Simulation summary

r²SCAN predicts that Sc2Ru5AlB2 [P4/mbm] has a CIELAB lightness L* of 69, an a* value of 11, a b* coordinate in CIELAB colour space of -2 and a C* value in CIELAB color space of 11.